Within PBEsol, Cr$_3$AgSe$_8$ (space group C2/m) (ferromagnetic configuration) is found to have a magnetic moment of 0.28 μB per atom.
Within r2SCAN, TaMn2Ga (space group P4/mmm) (+2.4% biaxial strain in the (001) plane) (remark: doubtful: it relaxed to a cell whose proportions differ from the given one's by over 8%) is found to have a magnetic moment of 1.03 μB per atom.